First-principles data

With rev-vdW-DF2, we obtain for Rh(Me-amd)(CO)2 adsorbed on Rh(111) precovered with 1.9 Me-amd per nm² (1.57 nm² cell, Me-amd: N,N'-dimethylacetamidinate) (remark: this method missed its lab check on clean surfaces) a surface binding energy of the adsorbate, E_b (negative if bound) of -3.35 eV.

With optB88-vdW//rev-vdW-DF2, we obtain for PtF6 adsorbed on Si-terminated PtSi(011) (axes b < a < c) precovered with 5.7 Cl per nm² (1.58 nm² cell) (remark: the same calculation in rev-vdW-DF2 missed its lab check on clean surfaces; the surface itself rearranges; the layer rearranges into a higher form than its reference, and a lower one may exist; an adsorbed state may be short-lived) a surface binding energy of the adsorbate, E_b (negative if bound) of -4.58 eV.

With rev-vdW-DF2, we obtain for MoO2(acac)2 adsorbed on Mo(110) precovered with 9.1 CO per nm² (1.75 nm² cell, acac: acetylacetonate) (remark: this method missed its lab check on clean surfaces) a surface binding energy of the adsorbate, E_b (negative if bound) of -3.78 eV.

Calculations on CH3 on Al/Ni-terminated NiAl(110) with 3.2 preadsorbed PF3 per nm² (periodic surface cell of 0.94 square nanometres) with optB88-vdW//rev-vdW-DF2 (remark: the same calculation in rev-vdW-DF2 missed its lab check on clean surfaces) yield a surface binding energy of the adsorbate, E_b (negative if bound) of -1.68 eV and a weakening of adsorption relative to the clean surface (positive if weaker) of -0.09 eV.

Calculations on Hhfac adsorbed on Al/Cu-terminated θ-CuAl2(101) (Hhfac: hexafluoroacetylacetone (enol)) with rev-vdW-DF2 (remark: this method missed its lab check) yield a surface binding energy of the adsorbate, E_b (negative if bound) of -1.86 eV and a reaction energy of formation from gaseous H2O, CH4, HF and H2 of 7.89 eV.

Calculations on atomic Cl adsorbed on Al/Ir-terminated IrAl(110) precovered with 7.8 Cl per nm² (periodic surface cell of 1.02 square nanometres) with r²SCAN+rVV10//rev-vdW-DF2 (remark: the same calculation in rev-vdW-DF2 missed its lab check on clean surfaces; the layer rearranges into a higher form than its reference, and a lower one may exist) yield a surface binding energy of the adsorbate, E_b (negative if bound) of -2.20 eV and a weakening of adsorption relative to the clean surface (positive if weaker) of 1.18 eV.

Calculations on SiF2I2 adsorbed on Mo/Si-terminated tetragonal MoSi2(110) with rev-vdW-DF2 (remark: this method missed its lab check) yield a surface binding energy of the adsorbate, E_b (negative if bound) of -2.17 eV and a reaction energy of formation from gaseous HF, SiH4, HI and H2 of -5.93 eV.

With r²SCAN+rVV10//rev-vdW-DF2, we obtain for SiClF3 adsorbed on (112)-oriented, Si-terminated tetragonal WSi2 after prior adsorption of 9.6 F atoms/nm² (periodic surface cell of 1.24 square nanometres) (remark: the same calculation in rev-vdW-DF2 missed its lab check on clean surfaces; the surface itself rearranges; may include a further rebuilding of the surface) a surface binding energy of the adsorbate, E_b (negative if bound) of -0.42 eV and a weakening of adsorption relative to the clean surface (positive if weaker) of -0.11 eV.

Calculations on Ru(CH2CHCHCH2)(PhEt) adsorbed on Ru(0001) precovered with 5.0 O per nm² (1.59 nm² cell, PhEt: ethylbenzene) with optB88-vdW//rev-vdW-DF2 (remark: the same calculation in rev-vdW-DF2 missed its lab check on clean surfaces; a pose with a barely broken bond is lower; an adsorbed state may be short-lived) yield a surface binding energy of the adsorbate, E_b (negative if bound) of -2.54 eV.

With rev-vdW-DF2, we obtain for AlF2I adsorbed on Al-terminated D023-ZrAl3(110) (remark: this method missed its lab check) a surface binding energy of the adsorbate, E_b (negative if bound) of -2.43 eV and a formation energy relative to Al(s), HF(g), HI(g) and H2(g) of -5.81 eV.

Calculations on the Si2H6 adsorption complex on an isolated two-dimensional WSe2 single layer (undissociated, 0.66 molecules/nm²) with ωB97M-V//r²SCAN+rVV10 (remark: not checked against measurements) yield an adsorption energy, negative when adsorption is favourable of -0.39 eV.

With r²SCAN+rVV10, we obtain for RuCp2 adsorbed on β-Si3N4(0001) with 6.0 Cl and 6.0 NH per nm² (undissociated, 0.67 molecules/nm²) (remark: not checked against measurements) an adsorption energy, negative when adsorption is favourable of -0.42 eV.

With RPBE-D3//r²SCAN+rVV10, we obtain for acetic acid adsorbed on fluorinated anatase TiO2(001), with 4.7 terminal F per nm² (undissociated, 0.78 molecules/nm²) (remark: not checked against measurements; the real surface's reconstruction is left out) an adsorption energy, negative when adsorption is favourable of -0.87 eV.

With RPBE-D3//r²SCAN+rVV10, we obtain for N adsorbed on Ge(110):H, one H per top Ge atom (coverage of 0.74 nm⁻²) (remark: not checked against measurements; at best metastable, as a reacted form is lower in r2SCAN+rVV10; a bond of the surface opens) an adsorption energy, negative when adsorption is favourable of -2.87 eV and an E_ad referenced to 0.5 N2 of 2.19 eV.

Calculations on CF4 on clean hexagonal La2O3(0001) (undissociated, 0.83 molecules/nm²) with r²SCAN+rVV10 (remark: not checked against measurements) yield an adsorption energy, negative when adsorption is favourable of -0.29 eV.

With r²SCAN+rVV10, we obtain for Ta(NtBu)(NEt2)3 adsorbed on fluorinated bixbyite In2O3(111), with 3.4 bridging F per nm² (undissociated, 0.56 molecules/nm²) (remark: not checked against measurements; a bond of the surface opens) an adsorption energy, negative when adsorption is favourable of -1.83 eV.

Calculations on CH4 adsorbed on Si-terminated IrSi(011) (axes b < a < c) precovered with 8.9 CH3 per nm² (1.57 nm² cell) with r²SCAN+rVV10//rev-vdW-DF2 (remark: the same calculation in rev-vdW-DF2 missed its lab check on clean surfaces; the layer rearranges into a lower form than its reference) yield a surface binding energy of the adsorbate, E_b (negative if bound) of -0.14 eV and a weakening of adsorption relative to the clean surface (positive if weaker) of 0.05 eV.

With r²SCAN+rVV10, we obtain for atomic N adsorbed on fluorinated MgO(111), with 13.1 bridging F per nm² (coverage of 1.09 nm⁻²) (remark: not checked against measurements) an adsorption energy, negative when adsorption is favourable of -0.07 eV and an E_ad referenced to 0.5 N2 of 4.73 eV.

Calculations on SiH2Cl2 adsorbed on Ni/Si-terminated NiSi(111) precovered with 1.9 dmap per nm² (1.54 nm² cell, dmap: 1-dimethylamino-2-propoxide) with optB88-vdW//rev-vdW-DF2 (remark: the same calculation in rev-vdW-DF2 missed its lab check on clean surfaces; an adsorbed state may be short-lived; only a state on top of the layer, and a chemisorbed one may have been missed; the layer has a lower arrangement that the search missed) yield a surface binding energy of the adsorbate, E_b (negative if bound) of -0.44 eV.

With ωB97M-V//r²SCAN+rVV10, we obtain for GaMe3 adsorbed on α-cristobalite SiO2(101) with 4.9 Cl per nm² (undissociated, 0.61 molecules/nm²) (remark: not checked against measurements; at best metastable, as a reacted form is lower in r2SCAN+rVV10) an adsorption energy, negative when adsorption is favourable of -0.43 eV.

With rev-vdW-DF2//r²SCAN+rVV10, we obtain for BF3 adsorption on clean P6_3mc ZnO(10-10) (undissociated, 0.75 molecules/nm²) (remark: not checked against measurements) an adsorption energy, negative when adsorption is favourable of -1.57 eV.

Calculations on F2 on a GaN(0001) slab with NH2 on three out of four top Ga atoms and NH3 on the others (undissociated, 0.95 molecules/nm²) with HSE06-D3//r²SCAN+rVV10 (remark: not checked against measurements; the slab has an unscreened polarization field; at best metastable, as a reacted form is lower in r2SCAN+rVV10) yield an adsorption energy, negative when adsorption is favourable of 0.00 eV.

Calculations on XeF2 adsorbed on bare Pd(111) (coverage 0.95 per nm², intact) with rev-vdW-DF2 (remark: the same calculation in r2SCAN+rVV10 missed its lab check; at best metastable, as a reacted form is lower in r2SCAN+rVV10) yield an adsorption energy, negative when adsorption is favourable of -0.43 eV.

Calculations on HCl adsorbed on Si-terminated NbSi2(10-12) precovered with 5.2 Cl per nm² (1.53 nm² cell) with optB88-vdW//rev-vdW-DF2 (remark: the same calculation in rev-vdW-DF2 missed its lab check on clean surfaces) yield a surface binding energy of the adsorbate, E_b (negative if bound) of -0.38 eV and a weakening of adsorption relative to the clean surface (positive if weaker) of -0.11 eV.

Calculations on SiMe3Cl adsorbed on fluorinated bixbyite Y2O3(111), with 9.3 F per nm² (undissociated, 0.52 molecules/nm²) with r²SCAN+rVV10 (remark: not checked against measurements; one of several forms of this termination; at best metastable, as a reacted form is lower in r2SCAN+rVV10) yield an adsorption energy, negative when adsorption is favourable of -0.62 eV.

With optB88-vdW//rev-vdW-DF2, we obtain for Ir(EtCp)(CO)2 adsorbed on Ir(111) precovered with 5.6 CO per nm² (periodic surface cell of 1.61 square nanometres) (remark: the same calculation in rev-vdW-DF2 missed its lab check on clean surfaces) a surface binding energy of the adsorbate, E_b (negative if bound) of -2.71 eV.

Calculations on Si2H6(ads) on NiSi2(111) (Si-term., 1.7 PF3/nm² preadsorbed) (periodic surface cell of 1.15 square nanometres) with r²SCAN+rVV10//rev-vdW-DF2 (remark: the same calculation in rev-vdW-DF2 missed its lab check on clean surfaces) yield a surface binding energy of the adsorbate, E_b (negative if bound) of -0.39 eV and a weakening of adsorption relative to the clean surface (positive if weaker) of -0.04 eV.

Calculations on Al(CH3)3 adsorbed on Al-terminated γ-TiAl(110) precovered with 8.8 CH3 per nm² (1.37 nm² cell) with optB88-vdW//rev-vdW-DF2 (remark: the same calculation in rev-vdW-DF2 missed its lab check on clean surfaces; the surface itself rearranges; an adsorbed state may be short-lived; it may split as it lands; the layer has a lower arrangement that the search missed; the search may have missed a lower arrangement of the layer; may include a further rebuilding of the surface; the layer is metastable) yield a surface binding energy of the adsorbate, E_b (negative if bound) of -0.63 eV.

Calculations on HCOOH/h-BN (freestanding monolayer) (undissociated, 0.74 molecules/nm²) with rev-vdW-DF2//r²SCAN+rVV10 (remark: not checked against measurements) yield an adsorption energy, negative when adsorption is favourable of -0.25 eV.

With rev-vdW-DF2, we obtain for adsorbed CH3NC(CH3)NCH2 on Al-terminated Ni2Al3(10-11) (remark: this method missed its lab check) a surface binding energy of the adsorbate, E_b (negative if bound) of -4.07 eV and an E_form (ref. CH4(g), NH3(g), H2(g)) of 2.07 eV.

With RPBE-D3//r²SCAN+rVV10, we obtain for N2O adsorbed on bare In0.5Ga0.5As(110) (coverage 0.69 per nm², intact) (remark: the same calculation in r2SCAN+rVV10 missed its lab check; the alloy is an ordered stand-in) an adsorption energy, negative when adsorption is favourable of -0.19 eV.

Calculations on hexafluoroacetylacetone (enol) adsorbed on bare Ti(0001) (coverage 0.84 per nm², intact) with rev-vdW-DF2 (remark: the same calculation in r2SCAN+rVV10 missed its lab check; the program warned about an electronic state; at best metastable, as a reacted form is lower in r2SCAN+rVV10) yield an adsorption energy, negative when adsorption is favourable of -5.41 eV.